First-principles data

When MgO2Sn (P4mm, #99) is calculated with HSE06@PBE, the calculated smallest direct gap is 2.779 eV.